DFT results

crystal, symmetry, case, method, remark, result, observed
tetragonal NiFeLi2O4, I-4m2, "(100) surface plane, 5.9 Å film", LDA, -, magnetization M 0.39 μB per atom, -
cubic MgTe, F-43m, -, GGA-PBE, -, lattice parameter along the a axis 6.508 Å; mass per unit volume 3.660 g/cm^3; average nearest-neighbor distance 2.818 Å; avg. distance from Mg to its 4 NNs 2.818 Å, "a = 6.42 Å (zincblende); MgTe (β, wurtzite, P63mc): density = 3.81 g/cm³"
B2 NiAl, Pm-3m, "(110) surface, 8.1 Å film", GGA-PBEsol, -, average nearest-neighbor distance 2.431 Å; film thickness measured between the outermost atomic centers 6.221 Å; closest atom–atom distance 2.386 Å, -
tetragonal GeSi2N4, I-42d, "vanadium substitutional on Ge, 1 in 4", r²SCAN, doubtful: it includes the strain energy of another functional's geometry, ΔE_sub -0.95 eV, -
Ga3ScAl2N6, P31m, "(10-10) surface, 14.5 Å film", GGA-PBEsol, -, surface energy 2.08 J m-2, -
ScNbSi2, Pmn21, -, GGA-PBE, -, mean atomic volume 16.6 Å³/atom, -
trigonal ZnCdSrAs2, P3m1, -, PET-OMAD-S (machine-learned potential), -, second-order elastic constant C44 22.79 GPa, -
WMoCuAl5, P4/mmm, "Ni substituting for Cu, 1 in 4", GGA-PBE, -, lattice parameter along the a axis 3.784 Å; cell parameter along the c axis 8.252 Å; mean distance between the dopant and its 12 nearest neighbours 2.698 Å; ΔV_atom/V_atom -0.269 %, -